DFT (r2SCAN) run on amorphous In-Zn oxide (In:Zn = 2:1), 12 O atoms (those within 4 Å of the defect) at interstitial H (charge -1; as H on metal; nearest metals Zn at 1.6 Å, Zn at 1.7 Å, In at 3.0 Å, Zn at 3.3 Å and In at 3.4 Å) (remark: not checked against measurements; a learned potential made the glass; usually not the lowest form at this charge; without the cell's charged background, about 0.2 eV higher per unit of positive charge) finished: mean initial-state O 1s binding-energy shift (relative to the same atoms without the defect) = 0.01 eV
binary-encounter-Bethe (BEB) theory on Hartree-Fock orbitals with an ωB97M-V threshold run on gaseous HfCl2(OtBu), name: (tert-butoxo)dichlorohafnium (remark: not checked against measurements; Hartree-Fock's electronic state may differ from DFT's) finished: peak total electron-impact ionization cross section = 21.5 Å², electron energy at the peak of the ionization cross section = 76 eV
DFT (PBEsol) run on Si(001)-(2×1) surface terminated with hydrogen except at the reaction site, band of the rock of CH3 bonded to Ge (2 modes per cell) at the reacting site after the step SiH3CH3(g) → SiH3* + CH3* (at neighbouring atoms of two dimers in one row (bare Ge and bare Ge)), 2.4 nm² cell (remark: the product may have lower forms) finished: harmonic wavenumber (intensity-weighted mean) = 761 cm-1
DFT (r2SCAN) run on threefold-coordinated C atom with one dangling bond and three Si neighbours, near the interface between Al2O3 and 4H-SiC(0001), 0.9 Å into the 4H-SiC from interface 2, the C face, (000-1), of 4H-SiC against Al2O3, total charge 0, reaction: C• + H2 → C-H + H (remark: one path at one site in one model; the released atom ends up bonded, not free; the same calculation in HSE06 missed its lab check) finished: energy of the transition state relative to the neutral dangling bond alone and H2 in the gas = 0.90 eV, reaction energy from separated reactants to separated products = 0.45 eV
r²SCAN-D4//ωB97X-D3(BJ) run on the gas-phase dissociation Si2H3 → SiH2Si + H, parent molecule: disilenyl radical (remark: not checked against measurements) finished: bond dissociation energy at 0 K = 2.92 eV
r²SCAN+rVV10 run on 180° domain boundary on (31-40) in wurtzite AlP, an IDB* with a kink every 3½ cells, whose step moves those kinks, at -3% biaxial strain across the polar axis (remark: not checked against measurements) finished: wall energy = 290 mJ/m², barrier for the whole wall to move one step = 143.1 mJ/m², change in polarization across the wall = 198.1 μC/cm²
HSE06 on r²SCAN geometries run on amorphous Ga2O3, Ga atom (bonded to 5 O at 1.86 to 2.09 Å), defect-free, quenched sample 3 (remark: such values missed their lab check; a learned potential made the glass) finished: quadrupole coupling C_Q of ⁷¹Ga = 16.1 MHz
HSE06 on r²SCAN+rVV10 geometries run on polar orthorhombic (Pca21) ZrO2 with Y on 6.25% of the cation sites and Ta on 6.25% of the cation sites, (001) film at -2% biaxial strain, one quasi-random Zr28Y2Ta2O64 cell, uniform polarization reversal with the polar and spacer layers swapping roles finished: computed band gap (at the transition state) = 5.36 eV
CCSD(T)//ωB97X-D3(BJ) run on the gas-phase dissociative ionization e⁻ + AlOBr → AlO + Br⁺ + 2 e⁻ (remark: not checked against measurements) finished: thermochemical threshold energy at 0 K = 15.40 eV
ωB97M-V//PBE0-D3(BJ) run on the gas-phase reaction Sc(N(CH3)2)3 → Sc(N(CH3)2)2 + N(CH3)2 (remark: not checked against measurements) finished: reaction enthalpy at 298 K = 365.5 kJ/mol
HSE06 on r²SCAN+rVV10 geometries run on ferroelectric orthorhombic phase of HfO2 with 25% Zr on cation sites, the dopants filling neighbouring cation layers perpendicular to [100] one after another, stress-free, Hf24Zr8O64 cell, lowest unconstrained path found for polarization reversal in 32 formula units (remark: not checked against measurements) finished: switching barrier = 68.5 meV per formula unit
transition-state theory on r²SCAN-D4//ωB97M-V run on the gas-phase reaction Ni(dmap)2 + NH3 → Ni(NH2)(dmap) + Hdmap, dmap: 1-dimethylamino-2-propoxo (remark: not checked against measurements; the saddle lies below the separated products; a ground state's spin is unsure; the products need a change of spin; the barrier from the reactants' complex may be much higher) finished: log10 of the rate per molecule in s⁻¹ under 100 Pa of the co-reactant (200 °C) = -5.4, log10 of the rate per molecule in s⁻¹ under 100 Pa of the co-reactant (300 °C) = -4.0, log10 of the rate per molecule in s⁻¹ under 100 Pa of the co-reactant (400 °C) = -3.0
DFT (r2SCAN) run on the (11-21)[1-100] symmetric tilt grain boundary in hcp Zr (remark: this method missed its lab check) finished: grain boundary energy = 0.258 J/m², excess volume per area = -0.05 Å
ωB97X-D3(BJ) run on reactant complex for HfI4 + Si(OH)(CH3)(OSiH3)2 → Hf(OSi(CH3)(OSiH3)2)I3 + HI in the gas phase, singlet; second reactant: a molecular model of a silanol beside a methyl; surface modeled: a low-k organosilicate finished: Hf-I distance (bond that the reaction breaks) = 2.71 Å, Hf-I Mayer bond order (bond that the reaction breaks) = 1.02, H-O distance (bond that the reaction breaks) = 0.97 Å, H-O Mayer bond order (bond that the reaction breaks) = 0.87, Hf-O distance (bond that the reaction forms) = 2.28 Å, Hf-O Mayer bond order (bond that the reaction forms) = 0.37
DFT (r2SCAN) run on amorphous In-Ga-Zn oxide (In:Ga:Zn = 1:1:4), O atom (bonded to 2 In, 1 Ga and 1 Zn; 2.72 Å from the defect) at interstitial H (charge -1; as H on metal; nearest metals Ga at 1.6 Å, Zn at 2.6 Å, Zn at 2.9 Å, Zn at 3.0 Å and Zn at 3.0 Å) (remark: such values missed their lab check; a learned potential made the glass; usually not the lowest form at this charge) finished: quadrupole coupling C_Q of ¹⁷O = -1.62 MHz, field-gradient asymmetry η = 0.48
ωB97M-V//r²SCAN+rVV10 run on amorphous Al2O3 with 7.2 OH per nm², reaction [C6H6N]* + Mo(MeCp)(CO)2(NO) → [C6H6N]Mo(MeCp)(CO)(NO)* + CO (Mo(MeCp)(CO)2(NO) = dicarbonyl(methylcyclopentadienyl)(nitrosyl)molybdenum) at a full inhibitor layer of aniline (bound by aniline + OH* → C6H6N* + H2O; 4.5 per nm²), less one molecule per cell,, 1.11 nm² cell (remark: not checked against measurements; one patch of a glass that a learned potential made; the slab has a lower form) finished: reaction energy (from the separated reactants to the adsorbed products) = -0.13 eV, reaction energy (from the separated reactants to the separated products) = -0.01 eV